{"compound": "palladium lead antimonide Pd3Pb2Sb", "space_group": "No. 36", "system": "(310) slab", "method": "r2SCAN+rVV10", "vacuum work function [eV]": 4.2}
{"compound": "hafnium aluminum silicide Hf2AlSi", "space_group": "No. 38", "system": "(110) slab", "method": "r²SCAN", "vacuum work function [eV]": 4.4}
{"compound": "WNi6Al intermetallic", "space_group": "No. 123", "system": "(113) slab, no spin", "method": "r²SCAN", "vacuum work function [eV]": 4.9}
{"compound": "Y3CBi(110)", "space_group": "No. 65", "method": "r2SCAN+rVV10", "vacuum work function [eV]": 3.1}
{"compound": "copper silicide Cu8Si", "space_group": "No. 139", "system": "(100) slab", "method": "r2SCAN+rVV10", "vacuum work function [eV]": 4.8}
{"compound": "Li2Ba6Zn intermetallic", "space_group": "No. 69", "system": "(001) slab", "method": "LDA", "vacuum work function [eV]": 2.8}
{"compound": "cubic Laves phase YCo2", "space_group": "Fd-3m", "system": "(311) surface", "method": "r²SCAN", "vacuum work function [eV]": 3.3}
{"compound": "Ta3Al intermetallic", "space_group": "No. 223", "system": "(100) slab", "method": "r²SCAN", "vacuum work function [eV]": 4.0}